Calculated properties

DFT-r2SCAN predicts that Cu3NaO12Ti4 in P-1, no. 2 has a bulk modulus B of 160 GPa.
r²SCAN+rVV10 gives BiNa3O5Sr in C2/m, no. 12 a heat of formation of -1.9 eV/atom.